Calculated properties

CY₂ electride, +3% shear strain between [11-20] and [1-100] by r2SCAN → lowest Γ-point phonon frequency excluding acoustic modes (imaginary reported as negative) 128.4 cm⁻¹
AlZrTa (Cmme) by HSE12 → N(E) within ~0.2 eV of EF 0.878 states/eV per atom
CoGaIrSc (No. 216) by PBEsol → bulk modulus B0 188 GPa
NaSbSe2 (R-3m), +1.5% biaxial strain in the (11-20) plane, other dimensions held by MS0 → strain energy 2.878 meV/atom, average in-plane stress (tensile positive) 1.368 GPa
MgO₆Sc₂Si (No. 87) by PBEsol → electron effective mass m* 1.23 mₑ
Mg₂O₃Zn (No. 71), at 2 GPa by r2SCAN → volume per atom 9.3 Å^3/atom
Al6As5Sb (P3m1), +1.5% biaxial strain in the (0001) plane by r2SCAN → lowest Γ-point phonon frequency excluding acoustic modes (imaginary reported as negative) 43.73 cm⁻¹, average κL at 300 K 45.29 W/m·K, κ_lat ⊥ c at 300 K 54.76 W/m·K, average κL at 300 K (isotopically pure) 45.72 W/m·K
Bi₂HfS₂Zr (No. 44) by PBEsol → N(E) within ~0.2 eV of EF 0.261 states/eV per atom
BrCsF₂ (No. 58), +0.5% biaxial strain in the (010) plane by G0W0+BSE → EB of the lowest-lying direct exciton 3.878 eV, E_opt (first bright exciton) 6.165 eV, real part of the complex refractive index at 589 nm with excitonic effects 1.516
AgAlTe2 (Pmn21), +1.6% biaxial strain in the (100) plane, other dimensions held by rev-vdW-DF2 → N(E) within ~0.2 eV of EF 0.037 states/eV per atom, strain energy 4.559 meV/atom, average in-plane stress (tensile positive) 1.383 GPa
N₆NbTa₄V (No. 174) by r2SCAN → enthalpy of formation -1.31 eV per atom
Co₂FeSb (No. 139) by HSE06 (remark: doubtful: it relaxed to a cell whose proportions differ from the given one's by over 8%) → magnetization M 1.69 μB/atom
CdMnO₃Zn (No. 164) by PBEsol (remark: not the ground state) → enthalpy of formation -1.18 eV per atom
VW (No. 65) by PBEsol → EPC constant λ 0.377, mean free path of electrons at 300 K 9.251 nm
Ag₂Pb₂Se₃ (No. 12) by BLYP (remark: doubtful: it relaxed to a cell whose proportions differ from the given one's by over 8%) → directional harmonic mean hole mass ⟨1/mh*⟩⁻¹ 0.573 mₑ
I₄InK₂Na (No. 10), +1.5% uniaxial strain along [010] by r2SCAN → unit-cell edge length a 8.429 angstrom, lattice parameter b 4.962 angstrom, lattice constant c 8.515 angstrom, crystal density 3.584 g cm⁻³, mean nearest-neighbour distance 3.406 angstrom, shortest Na nearest-neighbour distance 3.326 angstrom